Computed values

Formula & Case & Functional & Remark & EB(Al 2p3/2) (adsorbate-free surface E_vac = 0, calibrated to one experimental line) [eV] \\
\hline
hydroxylated α-Al2O3(0001), with 15.3 bridging OH per nm² & Al atom (in AlBr2; bonded to 2 Br, and to 3 O of the surface) of the adsorbed product of the step O-H* + AlBr3 → O-AlBr2* + HBr, coverage 0.73 per nm² & HSE06 ΔSCF on r²SCAN+rVV10 geometries & its lab check passed, but had no case like this; its calibration, in a metal, may not carry over; the product may have lower forms & 78.58 \\